Computed values

monoclinic GaAlBN3 (#9) | r2SCAN meta-GGA | mass per unit volume: 4.61 g/cm3 | ΔE vs. competing phases: 177 meV per atom | cohesive energy E_c: 5.54 eV/atom
Cr7Ge (Pmma) | r2SCAN meta-GGA | ΔH_f: 0.01 eV/atom
orthorhombic Sm2CrNiSi4(105) surface (#59) | r2SCAN meta-GGA | work function φ: 3.96 eV
CuMgFeO3 (C2/m) | r²SCAN+U | net spin moment: 0.00 μB/atom